bixbyite In2O3 (space group Ia-3), C on O's site next to interstitial H, net spin 0 μB at charge +3 and 1 μB at charge +2, in a metastable form at charge +3 by HISS (remark: it has rearranged away from the named sites; one charge is never the lowest (negative U); such values missed their lab check) => E_em for electron capture at q = +3 (vertical, if radiative) 0.29 eV, vertical absorption energy for exciting an electron from the defect at charge +2 to the conduction band 3.10 eV
theta-Al2O3 (space group C2/m), vacancy of Al, on the Al site with 4 O neighbours at a mean 1.77 Å, net spin 1 μB at charge -2 and 0 μB at charge -3 by DD-r2SCAN (remark: an unsure charge correction; such values missed their lab check) => E_em for electron capture at q = -2 (vertical, if radiative) 3.36 eV, vertical absorption energy for exciting an electron from the defect at charge -3 to the conduction band 6.54 eV, classical (Franck-Condon) emission energy for radiative hole capture at charge -3 2.11 eV, vertical optical ionization energy, hole to the valence band, initial charge state -2 5.29 eV
HfO2 (space group Pca21), interstitial O, net spin 1 μB at charge +1 and 0 μB at charge 0 by HISS (remark: one charge is never the lowest (negative U); such values missed their lab check) => E_em for electron capture at q = +1 (vertical, if radiative) 4.23 eV, vertical optical ionization energy, hole to the valence band, initial charge state +1 2.74 eV
β-Ga2O3, Cd-for-Ga substitution (Cd(Ga)), Ga sublattice position coordinated by 6 O atoms, mean separation 2.00 Å, total spin magnetization 1 μB (charge state 0), 0 μB (charge state -1) by DD-r2SCAN (remark: the host also self-traps holes; such values missed their lab check) => classical (Franck-Condon) emission energy for radiative hole capture at charge -1 0.72 eV, vertical optical ionization energy, hole to the valence band, initial charge state 0 2.84 eV
α-quartz SiO2 (space group P3221), O-site vacancy paired with a F-for-O substitution (V(O)–F(O)), spin magnetic moments of 0 and 1 μB in charge states +3 and +2, respectively, metastable in charge state +3 by DD-r2SCAN (remark: one charge is never the lowest (negative U); the pair isn't bound at some charges; an unsure charge correction; such values missed their lab check) => E_em for electron capture at q = +3 (vertical, if radiative) 4.65 eV, vertical optical ionization energy, hole to the valence band, initial charge state +3 5.93 eV
4H-SiC, Si-site vacancy paired with a P-for-Si substitution (V(Si)–P(Si)), hexagonal and quasi-cubic Si sites, net spin 2 μB at charge +1 and 3 μB at charge 0, metastable configuration at charge +1 by DD-r2SCAN (remark: the same atoms are lower as another defect; may be a broken-symmetry spin state; the spin is unsure; such values missed their lab check) => E_em for electron capture at q = +1 (vertical, if radiative) 2.27 eV, vertical absorption energy for exciting an electron from the defect at charge 0 to the conduction band 2.85 eV, classical (Franck-Condon) emission energy for radiative hole capture at charge 0 0.65 eV, vertical optical ionization energy, hole to the valence band, initial charge state +1 1.23 eV